First-principles data

Within r2SCAN, BaScPd (P4/nmm) is found to have a theoretical energy gap of 0.00 eV.